Calculated properties

With PET-OMat-S (machine-learned potential), we obtain for Ti2IrSi2 (P4/mbm) a volume per atom of 14.8 Å³/atom.
With MACE-MPA-0 (machine-learned potential), we obtain for Al$_{2}$GaAuLa (#44) a bulk modulus K of 82 GPa.
Calculations on Ti2NbSe6 (R-3) with HSE06+D3(BJ) yield a theoretical band gap of 0.00 eV.
Calculations on TeS$_{2}$ (#166) with rVV10 yield a volume per atom of 25.7 Å³/atom.